| Formula | Case | Functional | Remark | Result |
|---|---|---|---|---|
| the gas-phase reaction Al(NiPr2)3 → Al(NiPr2)2 + NiPr2 | - | a collision-limit estimate on ωB97M(2)//PBE0-D3(BJ) | not checked against measurements | log10 of an upper bound on the high-pressure rate constant in s⁻¹ (200 °C) -18.6; log10 of an upper bound on the high-pressure rate constant in s⁻¹ (300 °C) -11.6; log10 of an upper bound on the high-pressure rate constant in s⁻¹ (400 °C) -6.7 |
| the gas-phase reaction Ca(OH)2 → Ca(OH) + OH | - | a collision-limit estimate on ωB97M(2)//PBE0-D3(BJ) | not checked against measurements | log10 of an upper bound on the high-pressure rate constant in s⁻¹ (200 °C) -31.9; log10 of an upper bound on the high-pressure rate constant in s⁻¹ (300 °C) -23.3; log10 of an upper bound on the high-pressure rate constant in s⁻¹ (400 °C) -17.2 |
| gas-phase reaction Ti(OMe)4(py) → Ti(OMe)4 + pyridine | py: pyridine | a collision-limit estimate on ωB97M(2)//PBE0-D3(BJ) | not checked against measurements | log10 of an upper bound on the high-pressure rate constant in s⁻¹ (200 °C) 12.7 |
| the gas-phase reaction InPh3 → InPh2 + Ph | - | a collision-limit estimate on CCSD(T)//PBE0-D3(BJ) | not checked against measurements | log10 of an upper bound on the high-pressure rate constant in s⁻¹ (200 °C) -14.7; log10 of an upper bound on the high-pressure rate constant in s⁻¹ (300 °C) -8.5; log10 of an upper bound on the high-pressure rate constant in s⁻¹ (400 °C) -4.2 |
| gas-phase reaction CoEt(CO)4 → Co(CO)4 + Et | - | a collision-limit estimate on ωB97M-V//PBE0-D3(BJ) | not checked against measurements; unsure, as CCSD(T) disagrees | log10 of an upper bound on the high-pressure rate constant in s⁻¹ (200 °C) 4.1; log10 of an upper bound on the high-pressure rate constant in s⁻¹ (300 °C) 7.0; log10 of an upper bound on the high-pressure rate constant in s⁻¹ (400 °C) 8.9 |
| gas-phase reaction PH2I → PH2 + I | - | a collision-limit estimate on CCSD(T)//PBE0-D3(BJ) | not checked against measurements | log10 of an upper bound on the high-pressure rate constant in s⁻¹ (200 °C) -6.6; log10 of an upper bound on the high-pressure rate constant in s⁻¹ (300 °C) -2.7; log10 of an upper bound on the high-pressure rate constant in s⁻¹ (400 °C) 0.1 |
| gas-phase reaction TiI(OMe)3 → TiI(OMe)2 + OMe | - | a collision-limit estimate on ωB97M-V//PBE0-D3(BJ) | not checked against measurements; unsure, as CCSD(T) disagrees | log10 of an upper bound on the high-pressure rate constant in s⁻¹ (200 °C) -21.4; log10 of an upper bound on the high-pressure rate constant in s⁻¹ (300 °C) -14.2; log10 of an upper bound on the high-pressure rate constant in s⁻¹ (400 °C) -9.2 |
| gas-phase reaction GaMe2F → GaMe2 + F | - | a collision-limit estimate on ωB97M-V//PBE0-D3(BJ) | not checked against measurements | log10 of an upper bound on the high-pressure rate constant in s⁻¹ (200 °C) -45.3; log10 of an upper bound on the high-pressure rate constant in s⁻¹ (300 °C) -34.5; log10 of an upper bound on the high-pressure rate constant in s⁻¹ (400 °C) -26.8 |
| gas-phase reaction GaCl3(py) → GaCl3 + pyridine | py: pyridine | a collision-limit estimate on ωB97M(2)//PBE0-D3(BJ) | not checked against measurements | log10 of an upper bound on the high-pressure rate constant in s⁻¹ (200 °C) 1.5; log10 of an upper bound on the high-pressure rate constant in s⁻¹ (300 °C) 4.4; log10 of an upper bound on the high-pressure rate constant in s⁻¹ (400 °C) 6.4 |
| gas-phase reaction ZnCl2(OH2) → ZnCl2 + H2O | - | a collision-limit estimate on r2SCAN-D4//PBE0-D3(BJ) | not checked against measurements | log10 of an upper bound on the high-pressure rate constant in s⁻¹ (200 °C) 9.1; log10 of an upper bound on the high-pressure rate constant in s⁻¹ (300 °C) 10.2; log10 of an upper bound on the high-pressure rate constant in s⁻¹ (400 °C) 10.9 |
| gas-phase reaction Sb(iPr)Cl2 → SbCl2 + iPr | - | a collision-limit estimate on ωB97M-V//PBE0-D3(BJ) | not checked against measurements | log10 of an upper bound on the high-pressure rate constant in s⁻¹ (200 °C) -4.9; log10 of an upper bound on the high-pressure rate constant in s⁻¹ (300 °C) -0.7; log10 of an upper bound on the high-pressure rate constant in s⁻¹ (400 °C) 2.3 |
| gas-phase reaction VF4 → VF3 + F | - | a collision-limit estimate on r2SCAN-D4//PBE0-D3(BJ) | not checked against measurements | log10 of an upper bound on the high-pressure rate constant in s⁻¹ (200 °C) -36.7; log10 of an upper bound on the high-pressure rate constant in s⁻¹ (300 °C) -27.3; log10 of an upper bound on the high-pressure rate constant in s⁻¹ (400 °C) -20.7 |
| gas-phase reaction GeMe3Et → GeMe3 + Et | - | a collision-limit estimate on ωB97M(2)//PBE0-D3(BJ) | not checked against measurements | log10 of an upper bound on the high-pressure rate constant in s⁻¹ (200 °C) -16.5; log10 of an upper bound on the high-pressure rate constant in s⁻¹ (300 °C) -10.2; log10 of an upper bound on the high-pressure rate constant in s⁻¹ (400 °C) -5.8 |
| the gas-phase reaction TeMe(iBu) → TeMe + iBu | - | a collision-limit estimate on ωB97M(2)//PBE0-D3(BJ) | not checked against measurements; spin-orbit coupling is treated only roughly | log10 of an upper bound on the high-pressure rate constant in s⁻¹ (200 °C) -5.5; log10 of an upper bound on the high-pressure rate constant in s⁻¹ (300 °C) -1.1; log10 of an upper bound on the high-pressure rate constant in s⁻¹ (400 °C) 1.9 |
| the gas-phase reaction [GaMe2(NEt2)]2 → 2 GaMe2(NEt2) | - | a collision-limit estimate on ωB97M(2)//PBE0-D3(BJ) | not checked against measurements | log10 of an upper bound on the high-pressure rate constant in s⁻¹ (200 °C) 0.7; log10 of an upper bound on the high-pressure rate constant in s⁻¹ (300 °C) 4.1; log10 of an upper bound on the high-pressure rate constant in s⁻¹ (400 °C) 6.5 |
| gas-phase reaction PCl2(NHMe) → PCl2 + NHMe | - | a collision-limit estimate on PBE0-D3(BJ) | not checked against measurements | log10 of an upper bound on the high-pressure rate constant in s⁻¹ (200 °C) -15.4; log10 of an upper bound on the high-pressure rate constant in s⁻¹ (300 °C) -9.4; log10 of an upper bound on the high-pressure rate constant in s⁻¹ (400 °C) -5.2 |